First-principles data

We ran r2SCAN+rVV10 on one Kr atom in Al2O3 in non-crystalline form (at one cell's bottleneck, in a ring of 6 Al and 6 O atoms, centred 1.17 Å from the nearest atom of the undisturbed glass, closest contact Kr to Al 2.39 Å) (remark: a learned potential made the glass; bonds of the glass change; a lower path may be missing) and found that its hop length d over the migration barrier is 2.4 Å, its max. net displacement of a matrix atom in the diffusion jump is 2.3 Å, its migration energy Em for that individual jump from its shallower side, computed with coarser settings is 1.60 eV and its diffusion barrier of that individual hop from its more stable site, with coarser settings is 1.92 eV.
We ran ωB97X-D3(BJ) on gaseous GeCl3(NC4H8)⁻ (doublet, anion of: trichloro(pyrrolidino)germane) and found that its maximum Cl-Ge-N angle is 102 °.